[hybrid DFT (HSE06)] langasite-type STGS: computed least direct gap = 5.90 eV
[BEEF-vdW] CaAlSiN3 (Cc): volume = 11.9 Å³ per atom